When triclinic Cs9Os4O21 (cesium osmium oxide) (P1) is calculated with r2SCAN meta-GGA, the computed band gap is 1.6 eV.

When orthorhombic MgBO2F (Pbca) is calculated with DD-r²SCANH, the computed band gap is 11.5 eV.

When monoclinic P12O25 (P21/m) is calculated with r²SCAN+rVV10, the computed band gap is 4.9 eV.

We ran r2SCAN meta-GGA on CuMg2AlTe4 (I-4) and found that its computed band gap is 2.0 eV.

We ran r2SCAN meta-GGA on monoclinic VCrCoCaSe6 (P2/c) and found that its computed band gap is 0.1 eV.

When orthorhombic SrTeSe2 (Aea2) is calculated with HSE06 hybrid DFT, the computed band gap is 0.9 eV.

We ran r²SCANh on orthorhombic NbPO5 (C2221) and found that its computed band gap is 3.8 eV.

We ran HSE06 hybrid DFT on triclinic RuY2LuGdBr5 (P1) and found that its computed band gap is 0.6 eV.

When orthorhombic Y4Fe3CoB4 (yttrium iron cobalt boride) (Pmm2) is calculated with r2SCAN meta-GGA, the computed band gap is 0.0 eV.

We ran HSE06 hybrid DFT on triclinic LiLa2Cr3O12C2 (P-1) and found that its computed band gap is 4.6 eV.

When tetragonal ZrSn2O4 (zirconium tin oxide) (P4/nmm) is calculated with HSE06 hybrid DFT, the computed band gap is 0.8 eV.

When MgSn3As2Br2 (P-3m1) is calculated with r²SCAN+rVV10, the computed band gap is 0.0 eV.